Computed values

a 3-atom Ru cluster on a free monolayer of MoS2, with one top S in 16 missing, lowest form found, unreacted with the surface by rev-vdW-DF2 (remark: the same calculation in r2SCAN+rVV10 missed its lab check) -> energy per atom relative to the bulk metal 2.34 eV, binding energy per atom against free atoms (positive if bound) 4.82 eV
amorphous multicomponent oxide with In, Ga and Zn cations in a mole ratio of 10:1:1, H atom (neighbours In at 1.97 Å (which has 4 O), In at 2.01 Å (5 O); nearest O at 2.77 and 2.91 Å) at an O vacancy holding one H (charge -1; as H on metal; the missing O was bonded to 3 In; nearest metals In at 2.1 Å, In at 2.2 Å, In at 2.4 Å, Ga at 2.9 Å and In at 3.5 Å) by HSE06 on r²SCAN geometries (remark: such values missed their lab check, which had only other elements; a learned potential made the glass; it may ionize in a larger cell; metals trap two of the electrons, and in HSE06 such forms are almost never as stable as charge +1; includes a lasting rearrangement of the glass) -> quadrupole coupling C_Q of ²H 0.042 MHz, field-gradient asymmetry η 0.38
gas-phase reaction GaBr3 + NH3 → GaBr2(NH2) + HBr by ωB97M-V -> magnitude of the transition state's imaginary frequency 119 cm-1, N-H distance in the transition state (breaking bond) 1.828 Å, Ga-Br distance in the transition state (breaking bond) 2.939 Å, Br-H distance in the transition state (forming bond) 1.476 Å, Ga-N distance in the transition state (forming bond) 1.853 Å
In5Bi3 (I4/mcm), r2SCAN-optimized geometry by DFT-HSE06 (remark: without dispersion, so weakly bound layers or chains may lie too far apart) -> ballistic conductance per area (across the (001) plane) 0.331 ×10¹⁵ S/m², ballistic conductance per area (across the (100) plane) 0.424 ×10¹⁵ S/m², ballistic conductance per area (across the (110) plane) 0.406 ×10¹⁵ S/m², ballistic conductance per area (across the (101) plane) 0.404 ×10¹⁵ S/m², ballistic conductance per area (across the (111) plane) 0.404 ×10¹⁵ S/m²
the reaction Ti(CH3CH(CH2)CH3)CpCl2* + H* → TiCpCl2* + CH3CH(CH3)CH3* on Al-terminated γ-TiAl(110) by RPBE//rev-vdW-DF2 (remark: the barrier may be far too high, as the path may not begin at the reactant's lowest pose) -> activation barrier from the separately adsorbed reactants 1.17 eV
amorphous WO3 with 4.1 OH per nm² (a model of tungsten's native oxide), carrying the product of O-H* + MoO2Cl2 → O-MoO2Cl* + HCl, reaction MoO2Cl* + H2 → MoHOCl(OH)*, 1.46 nm² periodic slab, gas held at 10 Pa by transition-state theory on optB88-vdW//r²SCAN+rVV10 (remark: not checked against measurements; one patch of a glass that a learned potential made; the precursor's own reaction is doubtful; the product can fall back, so it assumes a further step that takes 1 s; with estimated vibrations) -> log10 of the net rate per site in s⁻¹, ignoring competing reactions (150 °C) -20.1, log10 of the net rate per site in s⁻¹, ignoring competing reactions (250 °C) -18.4, log10 of the net rate per site in s⁻¹, ignoring competing reactions (350 °C) -17.3, log10 of the net rate per site in s⁻¹, ignoring competing reactions (450 °C) -16.5
gas-phase dissociative ionization e⁻ + AlMe2(NCO) → AlMe2 + NCO⁺ + 2 e⁻ by B2GP-PLYP-D3(BJ)//ωB97X-D3(BJ) (remark: not checked against measurements) -> thermochemical threshold energy at 0 K 17.28 eV
epsilon-Cu3Sn (Pmmn), r2SCAN structure, axes a < c < b by LAK + Boltzmann transport with a constant mean free path (remark: not checked against measurements) -> transverse orbital magnetoresistance Δρ/ρ (averaged over three axes, with field times mean free path at 100 T nm) 2.5 %, transverse orbital magnetoresistance Δρ/ρ (averaged over three axes, with field times mean free path at 1000 T nm) 47 %, longitudinal orbital magnetoresistance Δρ/ρ (averaged over three axes, with field times mean free path at 100 T nm) 1.1 %, longitudinal orbital magnetoresistance Δρ/ρ (averaged over three axes, with field times mean free path at 1000 T nm) 22 %
Mo3Al8 (C2/m) by r²SCAN+rVV10//rev-vdW-DF2 -> harmonic enthalpy of formation at 298 K -0.363 eV/atom
the Σ7 (321)[-111] symmetric tilt grain boundary in bcc Mo, pulled along its normal at 0 K with the lateral lattice held, 30-site bicrystal 2.7 Å across at its narrowest with boundaries 13 Å apart, 450 eV cutoff, strain counted from the clean bicrystal's length, tension positive by DFT-r2SCAN (remark: not fully relaxed) -> normal stress (at 10.5% strain) 15.9 GPa, normal stress (at 12% strain) 15.0 GPa
dissociative ionization of gaseous MoHCl3 into MoCl3 + H⁺ + 2 e⁻ by electron impact by CCSD(T)//ωB97X-D3(BJ) (remark: not checked against measurements) -> thermochemical threshold energy at 0 K 16.00 eV
CH2-bridged OSG (SiCOH) with CH2 at 25% of the bridging sites (modeled as Si32C16O48H32), one NH3 molecule, deepest energy well in a single cell, centered 2.35 Å from the closest atom of the undisturbed matrix, with a closest contact of 2.16 Å between H and O by r²SCAN on r²SCAN+rVV10 geometries (remark: not checked against measurements; the glass is a bond-switching model) -> solution energy (from the free gas, negative if bound) -0.30 eV
amorphous TiO2 with 4.1 OH per nm², reaction [C5H6N]* + Ru(tmm)(CO)3 → [C5H6N]Ru(tmm)(CO)2* + CO (Ru(tmm)(CO)3 = tricarbonyl(trimethylenemethane)ruthenium) at a full inhibitor layer of pyridine (bound by pyridine + H* → C5H6N*; 1.4 per nm²), less one molecule per cell,, 1.46 nm² cell, gas at 10 Pa by transition-state theory on optB88-vdW//r²SCAN+rVV10 (remark: not checked against measurements; an unconfirmed saddle; one patch of a glass that a learned potential made; with estimated vibrations) -> log10 of the rate constant of the reaction from the adsorbed state in s⁻¹ (250 °C) -6.3
cobalt (Fm-3m), freestanding 1.8-nm-thick (111)-oriented thin film, at 300 K, for charge transport in the [10-1] direction in a slab of 9 atomic planes by DFT-PBEsol (remark: not checked against measurements; a lower magnetic state may have been missed) -> ballistic conductance per width 30.5 G₀/nm, ballistic conductance per cross-sectional area 1.31 ×10¹⁵ S/m², ratio to the bulk's ballistic conductance per area 0.790, ratio to the bulk's conductivity (at the same constant relaxation time) 0.786, share of the ballistic conductance in the majority spin channel 40 %
gas-phase dissociative ionization e⁻ + HfMeCl3 → HfMeCl2⁺ + Cl + 2 e⁻ by r²SCAN-D4//ωB97X-D3(BJ) (remark: not checked against measurements) -> thermochemical threshold energy at 0 K 12.67 eV
neutral Na atom interacting with a neutral Tc atom in vacuum, collision treated classically, repulsive wall only, lowest state found, as a function of relative translational energy by scalar-relativistic PBE0 (remark: not checked against measurements) -> momentum-transfer cross section (at 100 eV) 3.42 Å², momentum-transfer cross section (at 300 eV) 1.94 Å², momentum-transfer cross section (at 1000 eV) 0.959 Å², momentum-transfer cross section (at 3000 eV) 0.452 Å²